When Er-doped wurtzite AlN with Er on 8.33% of cation sites (unstressed, disorder represented by a single Al$_{44}$Er$_{4}$N$_{48}$ quasirandom cell) is calculated with r²SCAN+rVV10, the piezoelectrically stiffened longitudinal sound velocity along the c axis is 9.49 km/s.
When the isolated neutral F–I diatomic system (state: lowest found, ratio: interaction energy / unscreened nuclear repulsion energy) is calculated with scalar-relativistic r²SCAN (remark: not checked against measurements), the ratio of the interatomic potential to the unscreened nuclear Coulomb repulsion at 0.2 Å is 0.252, the ratio of the interatomic potential to the unscreened nuclear Coulomb repulsion at 0.25 Å is 0.194, the ratio of the interatomic potential to the unscreened nuclear Coulomb repulsion at 0.3 Å is 0.154, the ratio of the interatomic potential to the unscreened nuclear Coulomb repulsion at 0.35 Å is 0.125, the ratio of the interatomic potential to the unscreened nuclear Coulomb repulsion at 0.4 Å is 0.102 and the ratio of the interatomic potential to the unscreened nuclear Coulomb repulsion at 0.45 Å is 0.0834.
When gaseous AlH2(CH3O) is calculated with PBE0-D3(BJ), the magnitude of the electric dipole moment, μ is 0.88 D, the E(HOMO) is -8.11 eV, the calculated E$_{LUMO}$ − E$_{HOMO}$ is 7.05 eV, the vibrational energy at 0 K is 144.9 kJ/mol and the standard absolute entropy, 298 K is 296 J/(mol K).
We ran RPBE//r²SCAN+rVV10 on the etch step (*Si)Si(OH)3 + HCl(g) → *SiH + SiCl(OH)3(g) (HCl breaking the last Si-Si back bond) on H-covered Si(111) with one adatom bound to each topmost Si (1.15 nm² surface cell) (remark: r2SCAN+rVV10 missed its lab check on barriers) and found that its E(TS) − E(adsorbed reactants) is 1.50 eV, its barrier height relative to the separated reactants is 1.43 eV and its reverse barrier from the adsorbed products is 2.34 eV.